Calculated properties

solid Ga(C8H7F3NO2)3 (C8H7F3NO2 has SMILES Cc1nc(C=C([O-])C(F)(F)F)oc1C) (molecular crystal, space group Pbca, 8 formula units per primitive cell, hypothetical packing copied from the Al analogue) was studied in rev-vdW-DF2, where its mean Ga–O bond distance equals 1.988 Å, its mean Ga–N bond distance equals 2.069 Å, its shortest non-bonded C...H distance between molecules equals 2.67 Å, its shortest non-bonded F...H distance between molecules equals 2.36 Å and its shortest non-bonded F...C distance between molecules equals 2.98 Å.